r2SCAN+rVV10 predicts that Y<sub>3</sub>InO<sub>6</sub> [Ia-3, no. 206] has a V/N of 14.4 Å^3/atom.

HSE06 hybrid DFT gives MgZr<sub>2</sub>O<sub>5</sub> [Cmcm, no. 63] an electron complexity factor (HSE06) of 1.5, a HSE06 conduction-band effective mass in the light-mass direction of 0.77 m_e, a largest principal electron effective mass (HSE06) of 3.85 m_e, a minimum vertical separation between the two lowest conduction bands near the CBM (HSE06) of 0.00 eV, an assured Fermi surface complexity factor for electrons from HSE06 of 1.5 and an assured electron density-of-states effective mass (HSE06) of 2.14 m_e.

r2SCAN meta-GGA gives a neutral vacancy on the oxygen sublattice in Sr<sub>5</sub>Nb<sub>5</sub>O<sub>17</sub> [Immm, no. 71] a net magnetic moment of the vacancy supercell relative to the pristine supercell of 0.00 Bohr magnetons.

r2SCAN meta-GGA predicts that LiIr<sub>4</sub>Al<sub>3</sub> [Im-3m, no. 229] has a total magnetic moment per atom of 0.00 μB/atom.